trivanadium heptaoxide (Cm) | r2SCAN meta-GGA | largest atomic moment 0.56 μB | magnetisation 0.00 T | lead of parallel spins over the best other order -4 meV per magnetic atom
Al6Si4C7N2 (R-3m), no spin | r2SCAN meta-GGA | density 3.12 g/cm³ | cohesive energy 5.87 eV/atom | states at Fermi level 0.04 per eV per atom